DFT results

Formula  Space group  Case  Method  Remark  Magnetization M [μB/atom]
Co₉CuNbW  R3m  -  r²SCAN  -  0.81
LaCuSb2O7Cl  P4/mmm  at 12 GPa  HSE  -  0.08
BiMnNO  P4/nmm  at 12 gigapascals  BLYP  -  0.52
Cd₃V  Pm-3m  fixed NbCd₃ cell  MS0  -  0.48
Co3CuNi4  Cm  -  HSE  -  1.14
C₆Cu₃FeN₆  P-31m  under biaxial strain of -1.5% in the (11-20) plane, other dimensions fixed  GGA-PBEsol  -  0.06
IrNi₆Pt  P4/mmm  -  PBEsol+SOC  -  0.41
CrN₅Ti₄  I4/mmm  -  GGA-PBEsol  -  0.22
Eu  P63/mmc  -  GGA-PBEsol  -  7.52
Ag₃CuRu₂  Amm2  -  r²SCAN  -  0.66
C₆CrNb₂Ta₃  P3m1  -  r²SCAN  -  0.18
Ag₂CoRu₂  R3m  magnetic moments in a 120° spiral  WC  -  0.00
S₃SeV₂  P3m1  -  r2SCAN+D3(BJ)  -  0.32
Gd₃O₇Ru  Cmcm  (010) in-plane biaxial strain of -1.5%  GGA-PBEsol  -  2.18
Ag₂MoPt₄Ti  P-4m2  -  r2SCAN+rVV10  -  0.50
BiF₅Ni  C2/c  FM configuration  LDA+U  -  0.29
CrSn₂  P6₂22  (0001) in-plane biaxial strain of +0.75%  v2-sregTM  -  0.88
CrGaNi₂  P4/mmm  -  LDA  -  0.84
Co₆IrMo  P4/mmm  -  LDA (VWN)  -  0.45
O₈TaTi₂Zr  P422  -  SCAN  -  0.08
CrFe₄Pt₁₈V  I4/mmm  (001) in-plane biaxial strain of -0.8%  r²SCAN  not the ground state  1.00
CaFeOTe  P2₁/m  (001) in-plane biaxial strain of -2%  r²SCAN  -  0.00
CaFe₄Ge₄La  P4/mmm  -  PBEsol+SOC  -  0.88
FeMnSi₂Y  F222  I-4m2 atomic arrangement  r²SCAN  -  0.58
Ag₃Co₁₂Pd  P-6m2  fixed Co₁₂Cu₃Pd cell  GGA-PBEsol  -  1.14
Cs₂F₆KNi  Fm-3m  -  LDA+U  -  0.10
AlPu₃  P4mm  (001) in-plane biaxial strain of +1.2%  GAM  -  0.00
MnSTe  P-6m2  -  LDA  not the ground state  0.84
gadolinium orthoniobate (GdNbO₄)  C2/c  (001) in-plane biaxial strain of +3%  mBEEF  -  1.17
Cs₃NiO₂  P4₂/mnm  -  GGA-PBEsol  -  0.17
Au₃Mn₂Pd  Cmmm  -  r²SCAN  -  0.00
PuSe  Pm-3m  -  r²SCAN  -  3.00